DFT (LDA) gives Zn2SeTe (P-4m2) (+0.5% uniaxial strain along [001]) a theoretical lowest direct bandgap of 0.940 eV. In the lab, unstrained ZnSe0.5Te0.5 (alloy, F-43m) shows a band gap of 2.3 eV.
DFT (r2SCAN) gives Cu3Mg2W (P4/mmm) a mean density of states in a window of roughly ±0.2 eV centred on EF of 0.386 states/eV per atom, a direction-averaged Drude plasma frequency of 6.352 eV, an ωp (basal plane) of 6.877 eV, an intraband plasma energy for polarisation parallel to the c axis of 5.143 eV, an orientation-averaged ρλ product of 9.428 10⁻¹⁶ Ω m² and a basal-plane resistivity scaling figure of merit (ρ0λ) of 8.541 10⁻¹⁶ Ω m².
BEEF-vdW gives Ge3PtSr (I4mm) (at 5 GPa) an atomic volume of 20.3 Å³/atom.
DFT (r2SCAN) gives AsIn6N5 (P31m) a lattice constant a of 6.349 Å, a lattice constant c of 5.930 Å, a D_calc of 6.690 g cm⁻³ and an avg. NN distance rNN of 2.199 Å.
DFT (r2SCAN) gives SrMgC2O6 (R-3) (+1% biaxial strain in the (0001) plane) a strain perpendicular to the (0001) plane of -1.174 %.
PET-MAD-S 1.6+D3(BJ) (machine-learned potential) predicts that Cu2SnBr6 (R-3) (at 8 GPa) has a min. optical phonon freq. at Γ (imag. as negative) of 35.50 cm^-1.
DFT (r2SCAN) gives Cu2Se3SnTeZn (Cm) (-2.4% biaxial strain in the (001) plane) an atomic volume of 23.9 Å³/atom.
MACE-MPA-0 (machine-learned potential) gives MgNi4Ti (F-43m) a ΔHf of -0.32 eV atom⁻¹.
DFT (LDA) predicts that ordered CuIn0.5Ga0.5SeS (Fmm2) has a ΔHf of -0.50 eV atom⁻¹.
MACE-MPA-0 (machine-learned potential) predicts that CrMo3Ru2 (R-3m) (-2.4% biaxial strain in the (11-20) plane) has a strain energy of 22.26 meV per atom and an average in-plane stress (σxx + σyy)/2 (tensile > 0) of -10.65 GPa.
DFT (r2SCAN) predicts that bct Si (I4/mmm) (+1.5% uniaxial strain along [001]) has a strain energy of 2.657 meV per atom and an applied uniaxial stress (σ > 0 for tension) of 2.660 GPa.
MEAM (force field) gives Cu3Pt (Pm-3m) (+2.4% biaxial strain in the (001) plane, other dimensions held) (remark: without LO-TO splitting) an ω_max(Γ) of 178 cm^-1.
DFT-PBEsol predicts that Ag2BaPtSi (I4mm) (remark: without LO-TO splitting) has an ω_max(Γ) of 351 cm^-1.
DFT (r2SCAN) predicts that InTi (P4/mmm) has an atomic volume of 19.0 Å³/atom.
DFT-PBEsol gives BeCd4Se3Te2 (Imm2) (at 1 GPa) a min. optical phonon freq. at Γ (imag. as negative) of 25.37 cm^-1.
DFT (r2SCAN) gives NbPtRhRu (Pmmm) (on the lattice of MoRuRhPt) a theoretical band gap Eg of 0.00 eV.
hybrid DFT (HSE06) gives Ga4LaPt3 (P4/mmm) (remark: without LO-TO splitting) an ω_max(Γ) of 202 cm^-1.
r2SCAN+D3(BJ)-ATM+SOC gives ordered In0.2Ga0.4Al0.4P (I-4m2) an atomic volume of 21.2 Å³/atom.
HSE12s predicts that Ag2CaSe2 (I4/mmm) has a theoretical lowest direct bandgap of 1.350 eV and a median ħω of optical transitions of 4.257 eV.
vdW-DF2 gives Ag2Bi2O2SSe (P4mm) (remark: without LO-TO splitting) an ω_max(Γ) of 378 cm^-1.
DFT (r2SCAN) gives MgHfSb (P4/nmm) an atomic volume of 22.7 Å³/atom.
PBEsol+DMFT predicts that BaMn2As2O (P4/mmm) has a largest lasting magnetic moment of any d shell in the paramagnetic regime of 3.678 μB and a max. d-shell μ_inst of 3.839 μB.
CAM-B3LYP gives rock-salt CaO (Fm-3m) a theoretical lowest direct bandgap of 9.013 eV. As measured, it has a smallest direct gap of 6.88 eV (NaCl type, single crystal, 2 K, direct gap at X point).
optB86b-vdW gives ordered In0.6Ga0.4As0.4P0.6 (R3m) (remark: doubtful: it includes the strain energy of another functional's geometry) a ΔHf of -0.21 eV atom⁻¹.
r2SCAN+D3(BJ) predicts that Hf2NbTe2 (I4/mmm) has a ΔHf of -0.69 eV atom⁻¹.
PET-OMat-S (machine-learned potential) predicts that CrFeCoSn (F-43m) has a ΔHf of 0.13 eV atom⁻¹.
DFT-PBEsol predicts that TiW (Imma) has an atomic volume of 15.8 Å³/atom.
HSEsol gives Hg3La2Sr (P4/mmm) (remark: without LO-TO splitting) an ω_max(Γ) of 109 cm^-1.
hybrid DFT (HSE06) predicts that CaF6Mn (R-3) (-4.5% uniaxial strain along [0001]) has a largest single-site spin moment (m_max) of 2.643 μB, a strain energy of 2.892 meV per atom and an applied uniaxial stress (σ > 0 for tension) of -1.241 GPa.
PBEsol+D3(BJ) predicts that Cd3Hg3S4Te2 (P3m1) (remark: doubtful: it includes the strain energy of another functional's geometry) has a ΔHf of -0.33 eV atom⁻¹.
HSE06+BSE gives KO2Sc (P63/mmc) a lowest direct exciton binding energy of 1.026 eV, an E_opt (first bright exciton) of 4.996 eV and a n at 589 nm including e–h interaction of 1.986.
HISS gives ZnC2N2S2 (C2/m) a theoretical lowest direct bandgap of 5.190 eV.